DFT results

NaEuIrH6 in F-43m, No. 216
functional: r2SCAN+U
Curie temperature (Tc): 4.4 K
mean-field ordering temperature: 5.6 K
paramagnetic Curie temperature θp: 5.6 K
magnon bandwidth: 0.57 meV
spin-wave exchange stiffness D: 1.8 meV Å²
exchange stiffness parameter: 0.05 pJ/m

α-TiAu
functional: r2SCAN meta-GGA
Vzz at the Au nucleus: -19.9 ×10²¹ V/m²
EFG asymmetry (Au): 0.00

Y2GeNbN5 in Cmc21
functional: r2SCAN+SOC
remark: The undoped crystal's own electrons and holes change the coefficient by 10 μV/K or more up to 10¹⁸ per cm³ at 600 K and up to 10¹⁹ at 900 K, and the second set's often at heavier doping and lower temperature too. Those values, of which some even have their sign reversed, hang on the gap, and on giving electrons and holes the same relaxation time. r2SCAN usually makes a gap too narrow. HSE06 gives these bands a gap of 1.09 eV
undoped c-axis Seebeck coefficient at 900 K: -26 μV K⁻¹

Rb3Ag2CuCl8 in C2/m
functional: r2SCAN+U+rVV10
Vzz at the Ag nucleus: -13.5 ×10²¹ V/m²
EFG asymmetry (Ag): 0.09
Vzz at the Cu nucleus: -8.81 ×10²¹ V/m²
EFG asymmetry (Cu): 0.09
modulus of the copper nuclear quadrupole coupling e²Qq/h: 46.9 MHz
highest nuclear quadrupole resonance frequency of copper: 23.5 MHz

Cr2TiO4 in I41/amd, No. 141
functional: r2SCAN+U
root-mean-square displacement of Cr along one axis at 298 K: 0.093 Å
root-mean-square displacement of Ti along one axis at 298 K: 0.082 Å
root-mean-square displacement of O along one axis at 298 K: 0.104 Å

KHgCrCl6 in P-31c, No. 163
functional: r2SCAN+U+rVV10
modulus of the mercury nuclear quadrupole coupling e²Qq/h: 58.8 MHz
highest nuclear quadrupole resonance frequency of mercury: 29.4 MHz
Vzz at the Cr nucleus: -0.025 ×10²¹ V/m²
EFG asymmetry (Cr): 0.33
modulus of the chromium nuclear quadrupole coupling e²Qq/h: 0.091 MHz
highest nuclear quadrupole resonance frequency of chromium: 0.046 MHz

MgHg2Cd2Se5 in I-4m2, No. 119, neutral v_Mg center, Mg-rich limit
functional: r2SCAN+rVV10
remark: ends as Cd on Mg's site, 4.2 Å from a vacancy of Cd
ΔM_net: 0.0 μB

Rb2PaPu2S6 in C2/m, No. 12
functional: r2SCAN+rVV10 shifted to the HSE06 gap
absorption coefficient at 589 nm from direct transitions: 18 per μm

NiPd8Ga2 in C2/m, No. 12
functional: r2SCAN meta-GGA
Bader partial charge averaged over Ni sites: 0.37 e
Bader partial charge averaged over Pd sites: -0.23 e
Bader partial charge averaged over Ga sites: 0.72 e

Ba2PtGaO6 in R-3m, No. 166
functional: HSE06 hybrid DFT
calculated bandgap energy: 0.71 eV

Rb2NaFeF6 in Fm-3m, No. 225
functional: r2SCAN+SOC
Fe orbital moment for magnetization along the c axis: 0.012 μB
mL(Fe) with spins along the a direction: 0.012 μB

Cs2Hg2NiBr8 in C2/m, No. 12
functional: r2SCAN+U+rVV10
electron effective mass: 46.00 mₑ

ScNbFe2 in P4/mmm, No. 123
functional: r2SCAN+SOC
Fe orbital moment for magnetization along the c axis: 0.023 μB
mL(Fe) with spins along the a direction: 0.023 μB

K5AuP2 in P63/mmc, electrons
functional: r2SCAN+SOC
remark: The undoped crystal's own electrons and holes change the coefficient by 10 μV/K or more up to 10¹⁸ per cm³ at 900 K, and the second set's often at heavier doping and lower temperature too. Those values hang on the gap, and on giving electrons and holes the same relaxation time. r2SCAN usually makes a gap too narrow. HSE06 gives these bands a gap of 1.23 eV
maximum power factor per unit relaxation time (PF/τ) for Seebeck magnitudes ≥ 100 μV/K at 900 K: 14 ×10¹⁰ W/(m K² s)

NiRh2Ir in Pmmm, No. 47
functional: r2SCAN meta-GGA
Vzz at the Ir nucleus: -1.86 ×10²¹ V/m²
EFG asymmetry (Ir): 0.46
modulus of the iridium nuclear quadrupole coupling e²Qq/h: 36.8 MHz
highest nuclear quadrupole resonance frequency of iridium: 19.0 MHz

CdZnTe2 (100) [zincblende (110)] deposited on CsPbF3 (100)
functional: r2SCAN+rVV10 with HSE06 band edges
remark: this method missed its lab check
CBO (CdZnTe2 relative to CsPbF3): -1.56 eV

Sr2FeGeN in P21/m
functional: r2SCAN+SOC
orbital moment of Fe with magnetisation in the [1 0 −0.37] direction: 0.071 μB
orbital moment of Ge with magnetisation in the [1 0 −0.37] direction: 0.000 μB
orbital moment of N with magnetisation in the [1 0 −0.37] direction: -0.002 μB
orbital magnetic moment of iron with spins along the b axis: 0.033 μB
orbital magnetic moment of germanium with spins along the b axis: 0.011 μB
orbital magnetic moment of nitrogen with spins along the b axis: 0.007 μB

Mn3Pd12Ge in P4/mmm, No. 123
functional: r2SCAN+SOC
magnetocrystalline anisotropy constant: -0.44 MJ/m³
MAE: -0.22 meV per magnetic atom

Zn2InGaO5 in P63/mmc, No. 194, conduction-band electrons
functional: HSE06+SOC
S (300 K, doping 1e+20 cm⁻³): -36 μV K⁻¹

MnCoPt6 in P4/mmm, No. 123
functional: r2SCAN+SOC
Mn orbital moment for magnetization along the c axis: 0.030 μB
Co orbital moment for magnetization along the c axis: 0.042 μB
mL(Mn) with spins along the a direction: 0.037 μB
mL(Co) with spins along the a direction: 0.032 μB

Bi4Ge3O12 (110) deposited on Bi4Si3O12 (110)
functional: r2SCAN+rVV10 with HSE06 band edges
CBO (Bi4Ge3O12 relative to Bi4Si3O12): 0.03 eV

RbAuC2 in P4/mmm, No. 123
functional: r2SCAN meta-GGA
Vzz at the Au nucleus: -101 ×10²¹ V/m²
EFG asymmetry (Au): 0.00

ZrCoRu2C in P4/mmm, No. 123
functional: r2SCAN+SOC
Zr orbital moment for magnetization along the c axis: -0.006 μB
mL(Co) with spins along the a direction: 0.019 μB

orthorhombic AgInSe2, hole-type charge carriers
functional: r2SCAN+SOC
remark: The undoped crystal's own electrons and holes change the coefficient by 10 μV/K or more up to 10¹⁸ per cm³ at 600 K and up to 10¹⁹ at 900 K, and the second set's often at heavier doping and lower temperature too. Those values, of which some even have their sign reversed, hang on the gap, and on giving electrons and holes the same relaxation time. r2SCAN usually makes a gap too narrow. HSE06 gives these bands a gap of 0.99 eV
maximum power factor per unit relaxation time (PF/τ) at 300 K: 6.0 ×10¹⁰ W/(m K² s)